{"compound": "ZnBeSi2N4", "space_group": "I-4", "system": "interstitial H", "method": "r2SCAN with HSE06 band edges", "(+/-) thermodynamic transition level above the valence band edge [eV]": 3.68, "(+/-) thermodynamic transition level below the conduction band edge [eV]": 1.10}